1. Ba2MgSeO6 [Fm-3m], (110) surface, 8.4 Å film: r2SCAN calculated band-gap energy 1.45 eV
2. MgZn3S4 [Cm, no. 8], (010)-oriented surface, t_film = 7.7 Å: r²SCAN+D3(BJ) (remark: doubtful: it includes the strain energy of another functional's geometry) surface energy γ 0.65 J/m2
3. Ag3AsS4 [Pmn21, no. 31], Na_Ag center (site 2 of 2), 1 out of 12: GW (G0W0 from PBEsol) calculated largest spacing between adjacent energy levels near the Fermi level 1.072 eV, calculated energy gap between occupied and unoccupied states 1.072 eV
4. CdZn3Sn2O8 [R-3m, no. 166], V_Zn^× center, supercell size: 28 atoms, reference: pure elements: SevenNet-l3i5 (machine-learned potential) ΔE_f 5.22 eV
5. SnO2, Sb_Sn center in a sheet, 1 out of 12: PBEsol (remark: doubtful) WF 5.24 eV
6. Lu5ScIrO12 [P1]: PBEsol net magnetic moment μ 0.16 Bohr magnetons per atom
7. Ti5Te4 [I4/m, no. 87]: LDA density of states within about 0.4 eV of the Fermi energy 0.933 states/eV per atom
8. Ba2N2F [C2/c, no. 15], (010)-oriented surface, t_film = 4.1 Å: PBEsol surface energy γ 0.63 J/m2